DFT results

## Pd3Cu19Ag2Au12 (C2/m)
r2SCAN meta-GGA results
formation energy per atom: -0.06 eV atom⁻¹

## TlB2C6 (P6/mmm)
r2SCAN meta-GGA results
formation energy per atom: 0.14 eV atom⁻¹

## CuTa16Mo7O48 (C2/m)
r2SCAN+U results
formation energy per atom: -2.72 eV atom⁻¹

## AgCdZnTe3 (C2/m)
r2SCAN+rVV10 results
formation energy per atom: -0.27 eV atom⁻¹